Computed values

Calculations on Co2GaIr2Mn2Si (#115) with MS-B86bl yield a D(E) averaged from about 0.2 eV below to about 0.2 eV above EF of 0.355 states/eV per atom, a near-EF spin polarization of 92.71 % and a largest atomic spin magnetic moment of 3.360 μ_B.

With GGA-PBEsol, we obtain for CaAg6Ge2 (calcium silver germanide) (#123) a D(E) averaged from about 0.2 eV below to about 0.2 eV above EF of 0.278 states/eV per atom.

Calculations on NbSn2Se2Te4 (P3m1) with PBEsol+SOC yield a D(E) averaged from about 0.2 eV below to about 0.2 eV above EF of 0.773 states/eV per atom.

Calculations on CsCl-type LuZn (biaxial ε∥ = -2.4%, (001) plane) with GGA-PBEsol yield a D(E) averaged from about 0.2 eV below to about 0.2 eV above EF of 0.872 states/eV per atom, an avg. Fermi velocity vF of 3.733 10⁵ m/s, an energy relative to the unstrained structure of 7.276 meV per atom and a mean biaxial stress (tension positive) of -2.476 GPa.

With r²SCAN+SOC, we obtain for Y2Hf3N4 (P-3m1) a D(E) averaged from about 0.2 eV below to about 0.2 eV above EF of 0.263 states/eV per atom.

Calculations on Zr3AlN (zirconium aluminum nitride) (#63) (biaxial ε∥ = +1.6%, (010) plane) with GGA-PBEsol yield a D(E) averaged from about 0.2 eV below to about 0.2 eV above EF of 0.607 states/eV per atom, an energy relative to the unstrained structure of 7.011 meV per atom and a mean biaxial stress (tension positive) of 4.249 GPa.

With r²SCAN, we obtain for the Cr-Rh compound CrRh5 (#123) (uniaxial strain ∥ [100]: -1.2%) a D(E) averaged from about 0.2 eV below to about 0.2 eV above EF of 1.081 states/eV per atom, an energy relative to the unstrained structure of 2.832 meV per atom and a σ_uniaxial (tensile > 0) of -5.625 GPa.

With DFT-LDA, we obtain for the La-Ir-Cu-Tl compound La2Ir3CuTl4 (#115) a D(E) averaged from about 0.2 eV below to about 0.2 eV above EF of 0.445 states/eV per atom.